Calculated properties

| Compound | Case | Method | Remark | ETS relative to the separated reactants [eV] | Reaction barrier from the adsorbed state [eV] | ΔETS = ETS(with inhibitor) − ETS(without inhibitor), best site on each surface [eV] | Reaction energy before product desorption, relative to the separated reactants [eV] | Reaction energy between isolated reactants and isolated products [eV] |
|---|---|---|---|---|---|---|---|---|
| methylated amorphous SiO2 (a model of SiOCH), with 2.8 Si-CH3 and 1.4 OH per nm² | reaction O-H* + RuCpEt(CO)2 → O-RuEt(CO)2* + CpH (RuCpEt(CO)2 = dicarbonyl(cyclopentadienyl)(ethyl)ruthenium) at a full inhibitor layer of (dimethylamino)trimethylsilane (bound by SiMe3(NMe2) + H* → SiC3H9* + C2H7N; 0.7 per nm²), 1.45 nm² cell | rev-vdW-DF2//r2SCAN+rVV10 | not checked against measurements; one patch of a glass that a learned potential made; the slab may have a lower form | 1.11 | 1.68 | 0.51 | 0.75 | 1.58 |